Simulation summary

Q: What does PET-OMAD-S (machine-learned potential) give for cubic In$_{4}$BiN$_{3}$ [P-43m]?
A: The shear modulus (Hill average) is 23.37 GPa, the Young's modulus (Hill average) is 64.43 GPa, the highest zone-centre vibration of the computed cell is 424.8 cm⁻¹, the energy of mixing from InN and InBi in the F-43m structure is 341.3 meV/atom, the Poisson's ratio (Hill average) is 0.379 and the longitudinal speed of sound in a polycrystal is 4.013 km/s.

Q: What does PET-OMAD-S (machine-learned potential) give for orthorhombic Al$_{6}$P$_{5}$As [C222]?
A: The bulk modulus is 80 GPa.

Task: estimate the DFT (PBEsol) result for cubic Mg$_{3}$AsCl$_{3}$ [Pm-3m].
Answer: bulk modulus 53 GPa

Task: estimate the r2SCAN meta-GGA result for monoclinic In$_{3}$Al$_{2}$SbS$_{6}$ [C2/m].
Answer: density 4.462 g/cm³, mean distance to the nearest neighbour 2.631 Å, lattice constant a 6.419 Å, lattice constant b 11.05 Å, lattice constant c 7.769 Å and β of the conventional cell 105.7 °